Simulation summary

- MoO2Br2 on Mo(110) with 10.7 preadsorbed O atoms per nm², cell cross-section 1.12 nm^2: rev-vdW-DF2 (remark: the layer rearranges into a higher form than its reference, and a lower one may exist; it may split as it lands; the layer has a lower arrangement that the search missed) shortest Mo-Mo bond length at the adsorbate/surface interface 2.59 Å, d(Br_ads–Mo_surf), shortest 2.70 Å, d(O_ads–Mo_surf), shortest 2.05 Å, longest Mo–Br bond in the adsorbed species 2.52 Å, longest Mo–O bond in the adsorbed species 2.01 Å